Simulation summary

DFT-r2SCAN predicts that CdPb4S4Se [R3m] has a lattice constant a of 4.181 Å, a c-axis lattice parameter of 51.23 Å, a ρ of 7.377 g/cm3, an average nearest-neighbor distance ⟨d_NN⟩ of 2.926 Å, a minimum distance from Pb to its nearest neighbors of 2.966 Å and a maximum distance from Pb to its first-shell neighbors of 3.059 Å.